[HSE] V_O carrying 2 extra H atoms near the amorphous Al2O3/orthorhombic Hf0.5Zr0.5O2(100) interface, within non-crystalline Al2O3, 0.7 Å from interface no. 1 (remark: one site in one model; a lower structure may be missing; the passivant doesn't stay bonded at the defect; not checked against measurements): binding energy (positive if bound) relative to 2 separate atoms of interstitial H 5.4 Å into the amorphous Al2O3 (Fermi level at the VBM of orthorhombic Hf0.5Zr0.5O2) = -1.17 eV